First-principles data

Hf4MoPd in P4/mmm, Y substituting for Hf (next to 9 Hf, 1 Mo and 4 Pd), 1 in 16 | DFT (r2SCAN) | cell length a 3.365 angstrom | lattice parameter c 10.38 angstrom | mean distance between the dopant and its 14 nearest neighbours 3.215 angstrom | change in average atomic volume 1.746 %